Simulation summary

formula & case & theory & remark & result \\
\hline
SiH$_{4}$ adsorbed on the Ru/Si-terminated (110) facet of RuSi with CsCl-type structure at an Cl precoverage of 7.2 per nm² & surface cell area 0.97 nm² & rev-vdW-DF2 & this method missed its lab check on clean surfaces; the surface itself rearranges; the layer rearranges into a higher form than its reference, and a lower one may exist; an adsorbed state may be short-lived; it may split as it lands & weakening of adsorption relative to the clean surface (positive if weaker) 0.60 eV \\
amorphous InGaZnO_x (In/Ga/Zn molar ratio 2/1/3) & O atom (bonded to 2 In and 2 Zn; 3.58 Å from the defect) at an O vacancy with one H 2.2 Å away (charge -1; as H on metal; the missing O was bonded to 1 Ga and 2 Zn; the metals nearest to the vacant site are In at 1.6 Å, In at 1.8 Å, Ga at 2.5 Å, Zn at 2.6 Å and Zn at 3.2 Å) & LAK on r2SCAN geometries & such values missed their lab check; a learned potential made the glass; the structure isn't a minimum in HSE06; metals trap two of the electrons, and in HSE06 such forms are almost never as stable as charge +1; includes a lasting rearrangement of the glass & ¹⁷O quadrupolar coupling constant C_Q 1.52 MHz \\
rearranged hydroxylated h-La$_{2}$O$_{3}$(0001) (OH-terminated) + 3.3 adsorbed HF/nm² & removal of one surface atom as H2O(g), 1.20 nm² surface cell & rev-vdW-DF2//r2SCAN+rVV10 & not checked against measurements; a rebuilt layer, which a real surface needn't reach; an upper bound & energy required for removal at the least strongly held site found, any ligands being taken from the surface 1.38 eV \\
an O vacancy near the interface of HfO2 on In-terminated InP(001) & 2.1 Å into the amorphous HfO2 from interface 1, the upper cation-terminated (001) face of InP against HfO2, at a site bonded to 3 Hf & hybrid DFT (HSE06) & one site in one model; a metastable level; includes a wider rearrangement of the stack; the carrier is trapped on other atoms nearby; not converged with the cell's size; this method missed its lab check & (+1/0) charge transition level above the VBM of InP 0.69 eV; E$_{C}$ − E$_{t}$ (+1/0, InP) 0.63 eV; E$_{t}$ − E$_{v}$ (+1/0), a-HfO$_{2}$ 2.41 eV; CTL (+1/0) depth below the a-HfO$_{2}$ CBM 3.14 eV \\